Si: silicon with 1 B and 3 O added, and 1 Si removed, in charge state −1, structure 3ba37a by our DFT code (PBEsol) → energy relative to the initial configuration -0.73 eV
YBi(PO4)2 in I-4m2, tetragonal by an optimally tuned hybrid with spin-orbit coupling → calculated E_gap 6.10 eV
SrY4Pt4Au in Cmcm, orthorhombic, (010) slab by r²SCAN+rVV10 → surface energy per unit area 0.53 J/m²
lutetium oxysulphate (Lu2O2(SO4)) in C2/c, monoclinic by hybrid DFT (HSE06) → calculated E_gap 7.27 eV
ThSnSe3 in Pnma by r²SCAN+rVV10 → formation enthalpy -1.38 eV atom⁻¹
molybdenum digermanide (MoGe2) in Pnma, orthorhombic, (101) slab by DFT (r2SCAN) → surface energy per unit area 1.83 J/m²
La2NiCu in Fm-3m, cubic, (110) slab, nonmagnetic calculation by DFT (r2SCAN) → surface energy per unit area 0.73 J/m²
ZnTe (dopant: P, doping density: 10^20.3/cm³, growth: 1000 °C at anion share 0.5) by HSE (33% exact exchange) defect energies in mass action → decimal logarithm of the hole number density per cubic centimetre 20.27, common logarithm of the compensating charge per cubic centimetre 18.87
GaAl3O6 in R3, rhombohedral by DFT (r2SCAN) → net magnetic moment μ 0.00 μ_B/atom
CuRhTa2S4 in P-1, triclinic, nonmagnetic calculation by DFT (r2SCAN) → cell volume per atom 18.2 Å³/atom
TlZr3N2 in P63/mmc by r²SCAN+rVV10 → formation enthalpy -1.43 eV atom⁻¹
Mn⁴⁺-activated Cs2SiF6 under a pressure of 2 GPa by our DFT code and PySCF (periodic CASCI) → ²E energy 1.793 eV, Stokes shift ΔE_S(⁴T_2) 0.422 eV, hν_em 1.793 eV
titanite-type CaSi2O5 in C2/c, monoclinic by DFT (r2SCAN) → hole self-trapping energy 1.07 eV, ε_STH − ε_VBM 2.49 eV
Cu2ZrGeS4 in Pm, monoclinic, ion: Cu, by: vacancy, directions: 1 by r²SCAN (on a learned potential's structures, which DFT didn't relax again where its forces were small, with any size correction from that potential's own relaxations) → E_m(V_Cu) 0.39 eV
potassium nitrite (KNO2) in Imm2, orthorhombic by DFT (r2SCAN) → formation enthalpy -0.98 eV atom⁻¹ [measured: KNO2 (orthorhombic): formation enthalpy = -0.95823 eV/atom (298.15 K)]
maldonite (Au2Bi) by DFT (PBEsol) → net magnetic moment μ 0.00 μ_B/atom